1. Si(001)-(2×1)-H surface with the in-plane lattice strained −1.5% from its unstrained value, reaction H* + H* → H2(g) (recombinative desorption) with one atom from each of two neighbouring top atoms that aren't dimerised (SiH-H and SiH-H), 2.29 nm² simulation cell: rev-vdW-DF2//r2SCAN+rVV10 (remark: r2SCAN+rVV10 missed its lab check on barriers; a lower path may exist) forward activation energy 2.57 eV, E$_a$,rev (from adsorbed products) 2.49 eV
2. amorphous SiO2 with 4.1 Si-CH3 per nm², etch step (*O)3Si(CH3) + HF(g) + H2O(g) → (*O)3SiF + CH4(g) + H2O(g) (HF replacing CH3, with H2O as the proton's relay), bonded neighbors of one Si in the initial state: O (1.62 Å), O (1.64 Å), O (1.67 Å), C (1.85 Å), lateral cell area 1.45 nm²: ωB97M-V//r2SCAN+rVV10 (remark: r2SCAN+rVV10 missed its lab check on barriers; a lower path may exist; may include the release of crowding strain; one patch of a glass that a learned potential made; one site of one small amorphous model) E$_a$ from the adsorbed state 2.41 eV, energy of the transition state relative to the isolated reactants 1.47 eV, reverse activation barrier relative to the adsorbed products 3.48 eV
3. (110) face of germanium capped with hydrogen atoms, reaction GeCl2(g) + H* → GeHCl2* (insertion in a surface bond) at a surface Ge atom, 1.36 nm² simulation cell: HSE06-D3(BJ)//r2SCAN+rVV10 (remark: not checked against measurements) E$_a$ from the adsorbed state 1.21 eV, apparent activation energy (TS relative to the separated reactants) 0.47 eV, reverse activation barrier E$_a$(rev) 1.74 eV
4. a-SiC:H (42 at.% H, Si$_{40}$C$_{44}$H$_{60}$), reaction Si-CH3 + HF → Si-F + CH4 of one molecule with one Si-CH3 bond, at the bond giving the lowest saddle point located: r2SCAN+rVV10 (remark: barely checked against measurements; the glass is a bond-switching model; probably about 0.2 eV too low, to judge by coupled cluster on molecules) activation energy E$_a$ from the lowest-energy pre-reaction state at the bond 1.60 eV